Computed values

At the r2SCAN on r2SCAN+rVV10 geometries level, a surface Ge atom (bonded to H and 2 Ge, and to F of the adsorbate; level with the adsorbate-free surface's top heavy atom; one of 2 alike) beside reacted ClF3 (split into ClF (on H) and 2 × F (on Ge)) on H-covered Ge(100)-p(2×1) with all dimers doubly occupied (one H per dimer Ge) (coverage 0.78 per nm²) (remark: other products may be lower) shows an initial-state Bader charge of Ge (no core hole) of 0.90 e, a final-state partial charge on Ge from Bader analysis, including the charge of the core hole of 0.77 e and an initial-state Ge 3d5/2 CLS range over like atoms (max − min) of 0.16 eV.